Calculations on hexagonal strontium (P63/mmc) with r2SCAN yield an unscreened plasma frequency of 2.03 eV, a Fermi-surface rms average of vF of 2.63 ×10⁵ m/s, a bulk resistivity × electron mean free path of 41.4 ×10⁻¹⁶ Ω m², an ωp,min of 1.86 eV, a largest principal plasma frequency of 2.34 eV and a ρλ product along the best axis of 37.0 ×10⁻¹⁶ Ω m². Calculations on trigonal KCaPmBr6 (P-31c) with r2SCAN+rVV10 yield an ab-plane hole mass of 13 m0 and a hole mass parallel to the c-axis of 1.2 m0. With r2SCAN, we obtain for rhombohedral Pd3Au3In (R-3m) an electric field gradient Vzz at Pd of 6.08 ×10²¹ V/m², an electric field gradient asymmetry η at the palladium nucleus of 0.18, an unsigned quadrupole coupling constant (QCC) of Pd of 97.0 MHz, a highest zero-field quadrupole resonance frequency of the Pd nuclei of 28.9 MHz, an electric field gradient Vzz at In of 18.1 ×10²¹ V/m² and an electric field gradient asymmetry η at the indium nucleus of 0.00. With r2SCAN, we obtain for tetragonal zirconia an electron DOS effective mass of 1.0 m0, an effective density of states at the conduction band edge at 300 K of 2.5e+19 cm^-3, a gap to the next-higher conduction band of 0.45 eV, an effective mass (holes) of 1.8 m0, a valence band DOS mass of 8.0 m0 and a valence band effective density of states Nv at 300 K of 5.7e+20 cm^-3.